Calculated properties

Calculations on the point defect Zr_Nb (site 1 of 2) in Co1 Nb3 S6 (space group P6322, #182) (1 of 12 replaced) with GFN1-xTB (tight binding) yield a DOS within ~0.4 eV of EF of 1.013 states/eV per atom. With r2SCAN, we obtain for W substituting for Zr in YZrCo2 (space group P4/mmm) (1 in 8) a DOS within ~0.4 eV of EF of 0.489 states/eV per atom, a DOS spin polarization near EF of 39.80 %, a net spin magnetic moment per cell of 12.81 μ_B and a highest spin magnetic moment among all atomic sites of 1.389 μ_B. With TASK, we obtain for the point defect Br_Te in In3 Te3 Y10 (space group P-62m, #189) (1 of 6 replaced) a DOS within ~0.4 eV of EF of 0.580 states/eV per atom. With PBEsol, we obtain for Co4 Ni1 Pd2 (space group R3m, #160) a DOS within ~0.4 eV of EF of 1.166 states/eV per atom, a DOS spin polarization near EF of -62.84 % and a highest spin magnetic moment among all atomic sites of 1.857 μ_B.